DFT results

monoclinic RbLaReTcO6 (space group C2/m) | HSE06 hybrid DFT | magnetic moment: 0.00 μB per atom
hexagonal Cs3Ba2Mg3I13 (space group P63/m) | r2SCAN meta-GGA | magnetic moment: 0.00 μB per atom
tetragonal ZrNbWN5 (space group P4/mmm) | r2SCAN meta-GGA | magnetic moment: 0.00 μB per atom
orthorhombic CuPdO2 (space group Fmmm) | r2SCAN+U | magnetic moment: 0.00 μB per atom
MgCoC (space group Cmmm) | r2SCAN meta-GGA | magnetic moment: 0.00 μB per atom
Rh2O3(II)-type Ga2O3 | r2SCAN meta-GGA | magnetic moment: 0.00 μB per atom
monoclinic Ba2GeSiP4 (space group C2/c) | r2SCAN meta-GGA | magnetic moment: 0.00 μB per atom
TaMn2AlC2 (space group P63/mmc) | r2SCAN meta-GGA | magnetic moment: 0.00 μB per atom
trigonal SnGeSi2 (space group P-3) | r2SCAN meta-GGA | magnetic moment: 0.00 μB per atom
monoclinic ZrSeS (space group P21/m) | r2SCAN+rVV10 | magnetic moment: 0.00 μB per atom
hexagonal Mn3Co2Ge5 (space group P6/mmm) | r2SCAN meta-GGA | magnetic moment: 0.23 μB per atom
tetragonal Cr6C (space group P4/mmm) | r2SCAN meta-GGA | magnetic moment: 0.22 μB per atom
O1-NiO2 (space group P-3m1) | r2SCAN+U | magnetic moment: 0.00 μB per atom
K2Ba6Cr2ZrTiRu4O24 (space group C2/m) | r2SCAN meta-GGA (remark: the magnetic order is undecided) | magnetic moment: 0.00 μB per atom
trigonal BaTa3Zn5 (space group P-3m1) | r2SCAN meta-GGA (remark: the magnetic order is undecided) | magnetic moment: 0.01 μB per atom
trigonal BeAlAsTe (space group P3m1) | r2SCAN+rVV10 | magnetic moment: 0.00 μB per atom
orthorhombic Fe13Pt3 (space group Amm2) | r2SCAN meta-GGA | magnetic moment: 2.40 μB per atom
orthorhombic MnCo2CuInSi (space group Pmmn) | r2SCAN meta-GGA (remark: the magnetic order is undecided) | magnetic moment: 0.86 μB per atom
orthorhombic Mo2CoNiPt3 (space group Imm2) | r2SCAN meta-GGA (remark: the magnetic order is undecided) | magnetic moment: 0.44 μB per atom
hexagonal Nb12CrAl5C6 (space group P-62m) | r2SCAN meta-GGA | magnetic moment: 0.00 μB per atom
monoclinic Pt3Se2 (space group P21/m) | r2SCAN+rVV10 | magnetic moment: 0.00 μB per atom
orthorhombic Al2IrO5 (space group Pnna) | r2SCAN meta-GGA | magnetic moment: 0.00 μB per atom
orthorhombic CoPdGe (space group Cmcm) | GGA-PBEsol | magnetic moment: 0.00 μB per atom
ZrNb3Cr2Mn6 (space group Cm) | r2SCAN meta-GGA | magnetic moment: 0.00 μB per atom
CaCI (space group C2/m) | r2SCAN+rVV10 | magnetic moment: 0.00 μB per atom
monoclinic CuAlTeS (space group Cc) | r2SCAN meta-GGA | magnetic moment: 0.00 μB per atom
orthorhombic HfO2 (space group Pbcn) | r2SCAN+rVV10 | magnetic moment: 0.00 μB per atom
orthorhombic BaIn2 (space group Imma) | r2SCAN meta-GGA | magnetic moment: 0.00 μB per atom
monoclinic K4BN2Cl (space group Pm) | r2SCAN meta-GGA | magnetic moment: 0.00 μB per atom
monoclinic RhVOF4 (space group P21/c) | r2SCAN+U (remark: the magnetic order is undecided) | magnetic moment: 0.29 μB per atom
orthorhombic ScNbO4 (space group Pnc2) | r2SCAN+U | magnetic moment: 0.00 μB per atom
triclinic Sb2SiSe7 (space group P-1) | r2SCAN+rVV10 | magnetic moment: 0.00 μB per atom